Computed values

formula, space group, case, functional, remark, result
(100) tetragonal LiBeP surface, #129, "terminated by LiBeP over LiBeP, from the bulk band edges", hybrid DFT (HSE06), -, EA 3.07 eV
orthorhombic CuHgSeBr, #51, "V_{Se}, in equilibrium with the phases into which the crystal would decompose", r2SCAN+rVV10 with HSE06 band edges, further charges may be stable, formation energy with the Fermi level at midgap 0.96 eV
MgHgSe2, P-4m2, "Li on Hg's site, in the growth that favours it most", r2SCAN+rVV10 with HSE06 band edges, -, formation energy with the Fermi level at midgap 0.37 eV
(001) monoclinic Ca3Pd7Si4 surface, #12, "terminated by half a layer of Si over PdSi and, on the other side, terminated by half a layer of Si over Pd", DFT (r2SCAN), -, averaged surface energy E_surf 1.18 J m-2; tensile surface stress averaged over both faces and all in-plane directions 0.1 N/m